| Formula | Symmetry | System | Functional | Remark | Result |
|---|---|---|---|---|---|
| O_i in a-In-Ga-Zn-O (In:Ga:Zn = 2:3:1) | - | where the defect of charge 0 is a peroxide species, first O coordinated to Ga at 1.97 Å and In at 2.33 and 2.57 Å, second to In at 2.28 and 2.43 Å | HISS | a learned potential made the glass; not checked against measurements, and a related check on crystals missed; one site in one model | (2−/0) defect level below the bottom of the conduction band 1.64 eV; (2−/0) defect level above the top of the valence band 2.14 eV |
| interstitial oxygen in amorphous indium zinc oxide (In:Zn = 5:1) | - | at a site where it rests at charge 0 as a peroxide ion, with O bonded to In at 2.31 Å, In at 2.36 Å, In at 2.42 Å, and O bonded to Zn at 2.06 Å, In at 2.20 Å, In at 2.39 Å | r²SCAN | a learned potential made the glass; not checked against measurements, and a related check on crystals missed; a single hole may be bound too weakly; one site in one model; a lower form of another sort isn't counted | (1−/0) defect level below the bottom of the conduction band -0.07 eV; (2−/1−) defect level below the bottom of the conduction band 0.50 eV |
| N_O in amorphous In-Ga-Zn-O (In:Ga:Zn = 2:2:1) | - | on a threefold-coordinated O site with Ga (1.85, 1.86 Å) and In (2.25 Å) neighbors in the pristine host | HISS | a learned potential made the glass; not checked against measurements, and a related check on crystals missed; a single hole may be bound too weakly; one site in one model; includes a lasting rearrangement of the glass | (1−/0) defect level below the bottom of the conduction band 0.79 eV |
| interstitial O in amorphous In-Ga oxide (In:Ga = 1:2) | - | at a site where it rests at charge 0 as a peroxide ion, with O bonded to Ga at 1.93 Å, In at 2.58 Å, and O bonded to In at 2.09 Å, In at 2.22 Å | r²SCAN | a learned potential made the glass; not checked against measurements, and a related check on crystals missed; a single hole may be bound too weakly; one site in one model | (2−/1−) defect level below the bottom of the conduction band 1.23 eV; (2−/1−) defect level above the top of the valence band 0.48 eV |
| ferroelectric LiNbO3 | - | Ta_Li | HSE | spin-orbit coupling matters here, and is left out; less sure for a partly filled d or f shell; the host's gap is unsure | (3+/4+) defect level below the bottom of the conduction band 1.00 eV; (2+/3+) defect level below the bottom of the conduction band 0.58 eV |
| substitutional N on the O site in amorphous In-Ga-O (In:Ga = 1:5) | - | O site, originally CN = 3 with r(O–Ga) = 1.84, 1.91, 1.95 Å | DD-PBE0 | a learned potential made the glass; not checked against measurements, and a related check on crystals missed; one site in one model | (1−/1+) defect level below the bottom of the conduction band 1.79 eV; (1−/1+) defect level above the top of the valence band 2.48 eV |
| tetragonal PbTiO3 | P4mm | Ru on Ti's site | DD-RSH-CAM | less sure for a partly filled d or f shell; a charge may not be stable | (4−/2−) defect level below the bottom of the conduction band 0.11 eV |
| ferroelectric LiO3Ta | - | Al_i | HSE | a lower state may be missing; a less sure level; may be too deep; the host's gap is unsure; the guest may have taken a host atom's site; this method missed its lab check | (2+/3+) defect level below the bottom of the conduction band 0.33 eV |
| interstitial H in amorphous In-W oxide (In:W = 14:1) | - | mean over samples | r²SCAN | a learned potential made the glass; not checked against measurements; the RPA puts such levels lower in energy; single trapped electrons weren't searched, and may be lower in hybrids | (+1/-1) CTL below the CBM (minimum-energy site for each charge, hydridic H only at -1) -1.31 eV |
| oxygen interstitial in low-density a-InGaZnO4 with a density of 5.53 g cm⁻³ | - | at a site where it rests at charge 0 as a peroxide ion, with O bonded to Zn at 1.89 Å, In at 2.10 Å, and O bonded to Ga at 1.88 Å, Zn at 2.13 Å | HSE | a learned potential made the glass; not checked against measurements, and a related check on crystals missed; a single hole may be bound too weakly; one site in one model | (1−/0) defect level below the bottom of the conduction band 0.89 eV; (1−/0) defect level above the top of the valence band 1.51 eV |
| substitutional N on the O site in amorphous In-Zn-O (In:Zn = 1:2) | - | O site, original bond lengths Zn–O 2.00 Å, In–O 2.08 Å, Zn–O 2.09 Å, In–O 2.09 Å | r²SCAN | a learned potential made the glass; not checked against measurements, and a related check on crystals missed; the RPA puts such levels lower in energy; one site in one model; may include the glass's own relaxation; a lower form of another sort isn't counted | (1−/1+) defect level below the bottom of the conduction band 0.03 eV |
| interstitial H in amorphous In-Al-Zn oxide (In:Al:Zn = 3:1:2) | - | 154-atom sample no. 6 | DD-PBE0 | a learned potential made the glass; not checked against measurements | (+1/-1) CTL below the CBM (minimum-energy site for each charge, hydridic H only at -1) -0.44 eV; E_CBM − ε(+1/-1), each charge state in its own ground-state site -0.09 eV |